{"compound": "amorphous SiO2 with 4.1 OH per nm²", "system": "band of the twist of CH2 bonded to C and N (mixed with the bend of OH bonded to Si; the higher in wavenumber of 2 such; one mode per cell) at the reacting site after the step O-H* + SiMe3(NC4H8) → O-SiMe2(NC4H8)* + CH4, 1.5 nm² cell", "method": "r2SCAN+rVV10", "remark": "not checked against measurements; one small patch, and a learned potential made the glass; the product may have lower forms", "IR intensity per cell from the dynamic dipole normal to the surface [km/mol]": 11}